DFT results

Ba2AgTeO6 [Fm-3m] was studied in r²SCAN, where its reflectance (450 nm) equals 7 %, its reflectance (550 nm) equals 1 %, its reflectance (633 nm) equals 30 % and its reflectance (650 nm) equals 30 %.
Within r²SCAN, Sc2RuIn2 [I4/mmm] is found to have a reflectance (450 nm) of 59 %, a reflectance (550 nm) of 65 %, a reflectance (633 nm) of 67 % and a reflectance (650 nm) of 67 %.